First-principles data

Compound & Functional & Remark & Log10 of the desorption rate constant in s⁻¹ (200 °C) & Log10 of the desorption rate constant in s⁻¹ (300 °C) & Log10 of the desorption rate constant in s⁻¹ (400 °C) \\
\hline
Al[N(CH3)2]3 adsorbed on Al3Ti(110) terminated by a layer of Al atoms & detailed balance with unit sticking on optB88-vdW//rev-vdW-DF2 & the same calculation in rev-vdW-DF2 missed its lab check on binding energies & -8.3 & -3.4 & 0.0 \\